Computed values

We ran PBEsol+DMFT on NiVBaAsP (C222_1) and found that its largest lasting magnetic moment of any d shell in the paramagnetic regime is 0.923 μ_B, its largest instantaneous d-shell magnetic moment is 2.070 μ_B and its quasiparticle mass renormalization is 1.879.
When Rh(Co) in CoThSb (F-43m) (1-in-8 replacement) is calculated with DFT (PBEsol), the calculated widest DOS gap near the Fermi level E_F is 0.594 eV and the calculated E_LUMO − E_HOMO is 0.594 eV.
We ran HISS on the (001) surface of LaSbO4 (C2/c) (10.2 Å film) and found that its calculated minimum direct band gap is 4.634 eV.
When Mn(Co) in Co2La2Si (R-3m) (1-in-14 replacement) is calculated with r2SCAN meta-GGA, the a is 3.977 Å, the lattice parameter c is 25.47 Å, the ⟨d⟩ from the doped site to its 10 NNs is 2.673 Å and the per-atom volume change ΔV/V_0 is -0.075 %.
When CsCuSe (Cmcm) is calculated with DFT-LDA, the electron effective mass is 0.39 m_e.
We ran DFT (PBEsol) on MgLiH3 (R-3) and found that its B_0 is 38 GPa.
When Sn(W) in Rh3W (P6_3/mmc) (dopant: Sn, 16.7%) is calculated with HSE06 hybrid DFT, the electronic DOS in a window of about ±0.4 eV centered on the Fermi energy is 0.519 states/eV per atom.
When CoFe7 (Fmmm) is calculated with r2SCAN meta-GGA (remark: doubtful: it relaxed to a cell whose proportions differ from the given one's by over 8%; without LO-TO splitting), the highest optical phonon frequency at Γ is 317 cm⁻¹.
We ran HSE06 hybrid DFT on PdAg2O2(110) surface (C2/m) (11.3 Å thin film) and found that its surface energy σ is 1.25 J/m².
We ran DFT (PBEsol) on Sc substituting for In in Ti3InS6 (R-3) (1 in 4) (remark: doubtful) and found that its electronic DOS in a window of about ±0.4 eV centered on the Fermi energy is 0.511 states/eV per atom.
We ran rMS-RPBEl on TlLaSSe(11-20) surface (R3m) (6.4 Å thin film) and found that its calculated minimum direct band gap is 1.863 eV.
When ZnGeTe (P3m1) is calculated with DFT-LDA, the volume is 21.5 A^3/atom.
When Si(Al) in AlRhZrMg (F-43m) (1-in-8 replacement) is calculated with SevenNet-0 (machine-learned potential), the ΔE_sub is 0.39 eV.
When Ga4Sc2La(010) surface (Immm) (8.3 Å thin film) is calculated with r²SCAN+SOC, the work function is 3.67 eV.
We ran r2SCAN meta-GGA on V(Ca)^0 (site 2 of 2) in ordered Ba0.2Ca0.8Te (C2/m) (30-atom simulation cell) (remark: doubtful: the moment doesn't fit the electron count, so bands are partly filled on this k-mesh) and found that its total magnetic moment per cell is 1.247 μ_B and its largest on-site spin moment is 0.125 μ_B.
When the (110) surface of SrTl (Pm-3m) (17.0 Å film) is calculated with rMS-RPBEl (remark: doubtful: it includes the strain energy of another functional's geometry), the surface energy σ is 0.47 J/m².
When a neutral Ca interstitial in CaFeTeO6 (P312) (27-atom cell) is calculated with PBEsol+SOC, the calculated E_LUMO − E_HOMO is 0.000 eV.
When Gd substituting for Cd in CdSiP2 (I-42d) (1 in 8) is calculated with DFT (PBEsol), the a is 5.733 Å, the lattice parameter c is 10.32 Å, the ⟨d⟩ from the doped site to its 4 NNs is 2.684 Å and the per-atom volume change ΔV/V_0 is 1.353 %.
When the (10-10) surface of Y2CuAl3 (P63/mmc) (4.8 Å film) is calculated with r²SCAN+D3(BJ)-ATM, the work function is 3.11 eV.
We ran PBEsol+DMFT on PtCoSe4 (C2/m) and found that its largest lasting magnetic moment of any d shell in the paramagnetic regime is 0.080 μ_B, its largest instantaneous d-shell magnetic moment is 1.343 μ_B and its quasiparticle mass renormalization is 1.117.
We ran r2SCAN meta-GGA on ZnCdMg2Se4(11-20) surface (P3m1) (8.3 Å thin film) and found that its electron affinity χ is 3.54 eV.
When epsilon-Fe2N-type tungsten semicarbide(11-20) surface (7.8 Å thin film) is calculated with HSE06 hybrid DFT, the calculated E_g is 0.00 eV. In the lab, bulk W2C (orthorhombic, Pbcn) shows a band gap of 0 eV (metallic, no gap).
When GaAlCa2As2O2 (Cm) is calculated with MACE-MPA-0+D3(BJ) (machine-learned potential), the B_0 is 73 GPa.
When Ge(Ru) in Al6Ru (Cmcm) (1-in-4 replacement) is calculated with SOGGA11, the electronic DOS in a window of about ±0.4 eV centered on the Fermi energy is 0.370 states/eV per atom.
When InSc8S4 (I4/m) is calculated with r²SCAN+rVV10, the electronic DOS in a window of about ±0.4 eV centered on the Fermi energy is 0.605 states/eV per atom.
We ran r2SCAN meta-GGA on L12 Rh3V(311) surface (6.8 Å thin film) and found that its avg. NN distance r_NN is 2.415 Å, its film thickness (nucleus to nucleus) is 5.421 Å and its closest atom–atom distance is 2.258 Å.
We ran r²SCAN+SOC on Pt2TiScCa(100) surface (I-4m2) (6.6 Å thin film) and found that its work function is 3.61 eV.
When the (100) surface of NbRhAu (I4mm) (8.4 Å film) is calculated with DFT-LDA, the electronic DOS in a window of about ±0.2 eV centered on the Fermi energy is 0.845 states/eV per atom.
When a 2D sheet of SnP2O6F2 (P-3) (1-layer) is calculated with r²SCAN+D3(BJ), the electron affinity χ is 3.41 eV.
When Al(Sn) in Sn2In2Sr3 (Immm) (1-in-10 replacement) is calculated with r2SCAN meta-GGA, the electronic DOS in a window of about ±0.4 eV centered on the Fermi energy is 0.317 states/eV per atom.
When C(P) in GaBaP2O8 (P-3) (1-in-6 replacement) is calculated with HSE06 hybrid DFT, the ΔE_sub is 6.75 eV.
When P substituting for S in In2S2Te (I41md) (1 in 12) is calculated with r²SCAN+D3(BJ)-ATM (remark: doubtful: the moment doesn't fit the electron count, so bands are partly filled on this k-mesh), the total magnetic moment per cell is 0.556 μ_B and the largest on-site spin moment is 0.140 μ_B.